{"formula": "Hf at the Σ11 (332)[1-10] symmetric tilt grain boundary in bcc Mo", "case": "Mo substitutional site, 2.5 Å off the boundary plane, 1 solute/0.93 nm²", "xc": "r²SCAN", "remark": "this method missed its lab check", "solute binding energy relative to a substitutional site in bulk Mo, negative if bound [eV]": -0.18}